First-principles data

* hexagonal Ca2Cu2AsSb [P-6m2, no. 187], neutral V(As) center, relative to the pure elements, supercell of 24 atoms: r2SCAN E_form 4.01 eV
* tetragonal Ga2AlN3 [P-4m2, no. 115], neutral H(i) center, relative to the pure elements, supercell of 48 atoms: r2SCAN E_form 3.46 eV
* monoclinic HfTiMo2N2 [Pm, no. 6], neutral Hf(Ti) center, relative to the pure elements, supercell of 24 atoms: r2SCAN E_form 0.39 eV
* tetragonal Ba2Ti5O9 [P4/mmm, no. 123], neutral V(O) center (site 3 of 4), relative to the pure elements, supercell of 32 atoms: r2SCAN+D3(BJ)-ATM E_form 5.82 eV
* tetragonal Cs5AgO2Te [P4/mmm, no. 123], neutral Te(Ag) center, relative to the pure elements, supercell of 36 atoms: r2SCAN E_form -0.70 eV
* tetragonal Pd3Sn [I4/mmm, no. 139], neutral H(i) center, 32-atom simulation cell, Pd-rich chemical potentials: OFR2 (remark: doubtful: it includes the strain energy of another functional's geometry) E_form 0.37 eV
* monoclinic SnGe4S2Te3 [Cm, no. 8], neutral V(Te) center (site 2 of 3), relative to the pure elements, supercell of 30 atoms: MS0 (remark: doubtful: it includes the strain energy of another functional's geometry) E_form 1.40 eV
* CsRbPdSe2 [Imm2], neutral Rb vacancy, 35-atom cell, from the pure elements: HSE06 (remark: doubtful: it includes the strain energy of another functional's geometry) E_form 2.60 eV
* Co7Pd [P-6m2], neutral Co vacancy (site 2 of 3), 24-atom cell, Co-rich: r2SCAN (remark: doubtful: this method may have relaxed the cell to another structure than the given one) E_form 1.39 eV
* NbVCo2Ge2 [Pm], neutral V-on-Nb antisite (site 4 of 4), 48-atom cell, from the pure elements: HSE06 E_form 0.52 eV
* trigonal Sn2Pt2S3Se5 [P3m1, no. 156], neutral V(Pt) center (next to 6 Se), relative to the pure elements, supercell of 48 atoms: MS-PBEl (remark: doubtful: it includes the strain energy of another functional's geometry) E_form 3.67 eV
* Sc2ZrS3 [P63/mmc], neutral Sc interstitial, 36-atom cell, from the pure elements: r2SCAN+SOC (remark: doubtful: it includes the strain energy of another functional's geometry) E_form 3.98 eV